Computed values

| crystal | symmetry | system | measured | theory | result |
|---|---|---|---|---|---|
| F4O2ReTl2 | No. 12 | - | - | r2SCAN+rVV10 | calculated least direct gap 1.89 eV |
| As3PbTa4 | No. 25 | - | - | r2SCAN | magnetic moment 0.00 μB per atom |
| Gd2Bi4O9 | P42/mcm | - | - | r2SCAN | largest atomic moment 6.86 μB; magnetisation 0.00 T; lead of parallel spins over the best other order -1 meV per magnetic atom |
| MnNi4O5 | No. 166 | transition: Néel | - | PBE+U linear response, mean field | mean-field Néel temperature by linear response 383 K |
| AgNO3 | I-4 | - | AgNO3 (Pbca): formation enthalpy -124.4 kJ/mol (298 K) | r2SCAN+rVV10 | formation energy -0.30 eV per atom |
| O5SiU | No. 85 | - | - | r2SCAN | bulk modulus 53 GPa |
| Cd3SiO5 (tricadmium silicate) | No. 129 | - | - | DD-r2SCANH with spin-orbit coupling | excess of the least direct gap over the band gap by DD-r2SCANH 0.00 eV |
| AlNi2Si3 | No. 224 | - | - | PBE | volume 13.6 Å³ per atom |
| CuNaS2 | No. 12 | - | - | HSE06 | volume 21.2 Å³ per atom |
| ZnPtO2 | P42/mmc | - | - | r2SCAN | density 9.80 g/cm³; energy above competing phases 98 meV/atom; cohesive energy 4.19 eV/atom |
| Be5(BF4)2F8 | P-4 | - | - | r2SCAN | calculated least direct gap 9.13 eV |
| Pt2SnY2 | No. 127 | spin-restricted | - | PBE | formation energy -1.13 eV per atom |
| K2O6TaW | No. 139 | - | - | r2SCAN | shear modulus 135 GPa; Young's modulus 334 GPa |
| CoSSe | No. 198 | - | - | r2SCAN | largest atomic moment 1.08 μB; magnetisation 0.25 T; size of the spin polarisation at Fermi level 100 %; lead of parallel spins over the best other order 84 meV per magnetic atom |
| GdMg8Ru | P4/mmm | - | - | a learned potential, which relaxed it where DFT didn't | volume, as a learned potential alone relaxes it 22.12 Å³ per atom; formation energy, as a learned potential alone relaxes it -0.023 eV per atom; energy above rivals, as a learned potential alone relaxes it 36 meV per atom |
| IrOsTi2 | No. 123 | - | - | r2SCAN | calculated band gap 0.00 eV |
| Ag2Hg3Pd7Te4 | No. 10 | - | - | r2SCAN+rVV10 | formation energy -0.25 eV per atom |
| HfFe4Si2 | P42/mnm | - | - | PBE | largest atomic moment 1.45 μB; magnetisation 0.00 T; size of the spin polarisation at Fermi level 0.0 %; lead of parallel spins over the best other order -20 meV per magnetic atom |
| LiMgN (lithium magnesium nitride) | No. 216 | spin-restricted | - | r2SCAN | shear modulus 92 GPa; Young's modulus 214 GPa |
| Bi2EuS4 | No. 166 | - | - | r2SCAN | density 6.13 g/cm³; energy above competing phases 58 meV/atom; cohesive energy 3.61 eV/atom; states at Fermi level 0.25 per eV per atom |
| wurtzite manganese monosulfide | - | - | - | r2SCAN | spin polarisation of a current along its best direction 0.0 %; largest altermagnetic splitting 0.00 eV; mean altermagnetic splitting 0.000 eV; lead of the best altermagnetic order over the best other -49.6 meV per magnetic atom |
| F4ORb2Tc | No. 71 | - | - | r2SCAN | formation energy -2.61 eV per atom |
| LiMg4Ni3O8 | P4/mmm | - | - | r2SCAN | magnetic moment 0.00 μB per atom |
| F4Ge3O4 | No. 10 | - | - | r2SCAN | formation energy -2.11 eV per atom |
| Ca4Mn3O12Pt | No. 14 | - | - | r2SCAN+U | density 5.53 g/cm³; states at Fermi level 0.113 per eV per atom |
| Br2H6N2Ni | No. 44 | - | - | r2SCAN+rVV10 | density 3.42 g/cm³; energy above competing phases 18 meV/atom; cohesive energy 3.40 eV/atom |
| hcp Zn | P63/mmc | - | - | r2SCAN | formation energy 0.00 eV per atom |
| In2Pd6Si | No. 189 | - | - | r2SCAN | shear modulus 35 GPa; Young's modulus 97 GPa |
| As2GeMn3Zn3 | No. 38 | - | - | r2SCAN | magnetic moment 0.39 μB per atom |
| I2Pb7Te6 | No. 2 | - | - | PBEsol | volume 35.8 Å³ per atom |
| CrI7Mn2 | No. 166 | - | - | r2SCAN+rVV10 | largest atomic moment 4.47 μB; magnetisation 0.42 T; size of the spin polarisation at Fermi level 85 %; lead of parallel spins over the best other order 24.4 meV per magnetic atom |
| GaTaO4 (gallium tantalate) | No. 4 | - | - | DD-r2SCANH with spin-orbit coupling | excess of the least direct gap over the band gap by DD-r2SCANH 0.04 eV |